Calculated properties

Task: estimate the rev-vdW-DF2 result for Hf2TiTe6 (hafnium titanium telluride) (C2/m).
Answer: formation energy per atom -0.76 eV per atom

Task: estimate the SOGGA result for δ-K3AlF6 (relaxed from Fm-3m).
Answer: formation energy per atom -3.12 eV per atom
Experimentally, K3AlF6 (I41/a) has a formation enthalpy of -795 kcal/mol (298 K).

Task: estimate the r2SCAN+D3(BJ) result for C13H9BrN2O2S (P2_1/c).
Answer: formation energy per atom -0.11 eV per atom

Q: What does PBEsol give for AgGa2S3Cl (Cm)?
A: The formation energy per atom is -0.67 eV per atom.

Q: What does PET-MAD-S 1.6 (machine-learned potential) give for Sc2PdCu2 intermetallic (I4/mmm)?
A: The formation energy per atom is -0.53 eV per atom.

Task: estimate the TM result for Cu3Sn2Sb (copper tin antimonide) (P4/mmm) (remark: doubtful: it includes the strain energy of another functional's geometry).
Answer: formation energy per atom 0.17 eV per atom

Task: estimate the r²SCAN result for Nb4Sn4BiSb3 (I4mm).
Answer: formation energy per atom -0.11 eV per atom

Q: What does PBEsol give for Cd3SnSSe3 (Cm)?
A: The formation energy per atom is -0.48 eV per atom.

Q: What does HSE06 give for RhCo2 (Fd-3m) (remark: doubtful: it includes the strain energy of another functional's geometry)?
A: The formation energy per atom is -0.22 eV per atom.

Task: estimate the PET-MAD-S 1.6 (machine-learned potential) result for Hg3ZrSe2Br6 (P2_1/c).
Answer: formation energy per atom -1.04 eV per atom

Task: estimate the WC result for Hf2PtNiSi2 (hafnium platinum nickel silicide) (R3m) (remark: doubtful: it includes the strain energy of another functional's geometry).
Answer: formation energy per atom -0.92 eV per atom

Task: estimate the r²SCAN result for Ta2V2Si4As3P (I4mm).
Answer: formation energy per atom -0.50 eV per atom

Q: What does r²SCAN give for Cd3SeTe2 (P-3m1) (remark: doubtful: it includes the strain energy of another functional's geometry)?
A: The formation energy per atom is -0.46 eV per atom.

Q: What does PET-OMat-S+D3(BJ) (machine-learned potential) give for Hf3Pt2NiGe3 (P3m1)?
A: The formation energy per atom is -0.87 eV per atom.

Q: What does PBEsol give for SrAl2 intermetallic (P6/mmm)?
A: The formation energy per atom is -0.20 eV per atom.

Task: estimate the RPA@r2SCAN result for WPdTe3Se (P3m1) (remark: doubtful: it includes the strain energy of another functional's geometry).
Answer: formation energy per atom -0.05 eV per atom

Task: estimate the r²SCAN result for ordered ReTiS1.5Te2.5 (P3m1) (remark: doubtful: it includes the strain energy of another functional's geometry).
Answer: formation energy per atom -0.44 eV per atom

Q: What does SevenNet-0 (machine-learned potential) give for CaCoNi2Ga4 (R-3m)?
A: The formation energy per atom is -0.43 eV per atom.

Q: What does HSE06 give for PbTa2O6 (lead tantalum oxide) (P4/mmm)?
A: The formation energy per atom is -2.61 eV per atom.

Task: estimate the SCAN result for Ti4TaAl5 intermetallic (P4/mmm).
Answer: formation energy per atom -0.42 eV per atom

Task: estimate the PBEsol result for AuSbS (C2/m).
Answer: formation energy per atom -0.10 eV per atom

Q: What does rMS-RPBEl give for BeZn4Se2Te3 (R3m) (remark: doubtful: it includes the strain energy of another functional's geometry)?
A: The formation energy per atom is -0.48 eV per atom.

Task: estimate the PBEsol result for Ru5Co2Ni (R-3m).
Answer: formation energy per atom 0.38 eV per atom

Task: estimate the PET-OMat-S (machine-learned potential) result for BaLi2Pd intermetallic (Cmcm).
Answer: formation energy per atom -0.31 eV per atom